Simulation summary

Compound	Space group	Functional	Result
Y2Ru2Ga	Immm	DFT (r2SCAN)	incompressibility 116 GPa
Sr2Cu	C2/m	DFT (r2SCAN)	Cu 3d orbital occupancy per atom 9.9; EF-referenced center of mass of the occupied Cu 3d partial DOS -2.91 eV